{"formula": "Cu₄MnTe₄", "sg": "No. 121", "xc": "r²SCAN", "average volume per atom [Å³ per atom]": 23.3}